1. Ir4ZnAlB4 [C2/m, #12]: DFT-r2SCAN (remark: doubtful: it includes the strain energy of another functional's geometry) ΔEf -0.41 eV atom⁻¹
2. Sn2GeSiO8 [Cmm2]: DFT-PBE ΔEf -1.80 eV atom⁻¹